When an H on metal at an O vacancy holding one H (charge -1; with two electrons trapped on metals) in a-InGaZnO (In:Ga:Zn = 1:4:1) is calculated with r2SCAN meta-GGA (remark: such values missed their lab check, which had only other elements; a learned potential made the glass; some sites may ionize in a larger cell; some sites include a lasting rearrangement of the glass; most sites are probably less stable than at charge +1), the mean abs(C_Q) for ²H over 6 sites is 0.074 MHz, the lower end of the range of ²H C_Q magnitudes at 6 sites is 0.059 MHz, the max abs(C_Q) for ²H over 6 sites is 0.086 MHz and the 1σ width of the distribution of ²H quadrupolar coupling (C_Q) magnitudes over 6 sites is 0.009 MHz.

When an H on metal at interstitial H (charge -1) in amorphous InGaZnO<sub>4</sub> generated with a cooling rate of 3 K/ps is calculated with LAK on r²SCAN geometries (remark: such values missed their lab check, which had only other elements; a learned potential made the glass; most sites include a lasting rearrangement of the glass; most sites probably have a lower form), the size of the quadrupole coupling C_Q of ²H (mean over the 5 sites where it's bonded to 1 In and 1 Zn) is 0.058 MHz, the size of the quadrupole coupling C_Q of ²H (mean over the 3 sites where it's bonded to 1 In and 2 Zn) is 0.035 MHz and the size of the quadrupole coupling C_Q of ²H (mean over the 4 sites where it's bonded to 2 Zn) is 0.047 MHz.

When an H on metal at an O vacancy holding two H (charge +2) in a-InGaZnO (In:Ga:Zn = 1:1:2) is calculated with HSE06 on r²SCAN geometries (remark: such values missed their lab check, which had only other elements; a learned potential made the glass; some sites include a lasting rearrangement of the glass), the mean abs(C_Q) for ²H over 5 sites is 0.049 MHz, the lower end of the range of ²H C_Q magnitudes at 5 sites is 0.034 MHz, the max abs(C_Q) for ²H over 5 sites is 0.066 MHz and the 1σ width of the distribution of ²H quadrupolar coupling (C_Q) magnitudes over 5 sites is 0.012 MHz.

We ran r2SCAN meta-GGA on a hydroxyl's H at an O vacancy holding two H (charge +2) in a-InGaZnO (In:Ga:Zn = 2:1:1) (remark: such values missed their lab check, which had only other elements; a learned potential made the glass; some sites include a lasting rearrangement of the glass) and found that its mean abs(C_Q) for ²H over 7 sites is 0.234 MHz, its lower end of the range of ²H C_Q magnitudes at 7 sites is 0.177 MHz, its max abs(C_Q) for ²H over 7 sites is 0.290 MHz and its 1σ width of the distribution of ²H quadrupolar coupling (C_Q) magnitudes over 7 sites is 0.043 MHz.

When an H on metal at an O vacancy holding one H (charge +1) in amorphous In-Ga-Zn oxide (In:Ga:Zn = 10:1:1) is calculated with LAK on r²SCAN geometries (remark: such values missed their lab check, which had only other elements; a learned potential made the glass), the mean abs(C_Q) for ²H over 12 sites is 0.051 MHz, the lower end of the range of ²H C_Q magnitudes at 12 sites is 0.025 MHz, the max abs(C_Q) for ²H over 12 sites is 0.066 MHz and the 1σ width of the distribution of ²H quadrupolar coupling (C_Q) magnitudes over 12 sites is 0.015 MHz.

We ran LAK on r²SCAN geometries on an H on metal at an O vacancy holding one H (charge -1; with two electrons trapped on metals) in a-InGaZnO (In:Ga:Zn = 5:1:6) (remark: such values missed their lab check, which had only other elements; a learned potential made the glass; most sites may ionize in a larger cell; some sites aren't minima in HSE06; some sites include a lasting rearrangement of the glass; most sites are probably less stable than at charge +1) and found that its mean abs(C_Q) for ²H over 12 sites is 0.065 MHz, its lower end of the range of ²H C_Q magnitudes at 12 sites is 0.038 MHz, its max abs(C_Q) for ²H over 12 sites is 0.098 MHz and its 1σ width of the distribution of ²H quadrupolar coupling (C_Q) magnitudes over 12 sites is 0.018 MHz.

We ran r2SCAN meta-GGA on an H on metal at an O vacancy holding two H (charge 0) in amorphous In-Ga-Zn oxide (In:Ga:Zn = 1:3:6) (remark: such values missed their lab check, which had only other elements; a learned potential made the glass; some sites include a lasting rearrangement of the glass) and found that its mean abs(C_Q) for ²H over 8 sites is 0.068 MHz, its lower end of the range of ²H C_Q magnitudes at 8 sites is 0.044 MHz, its max abs(C_Q) for ²H over 8 sites is 0.083 MHz and its 1σ width of the distribution of ²H quadrupolar coupling (C_Q) magnitudes over 8 sites is 0.012 MHz.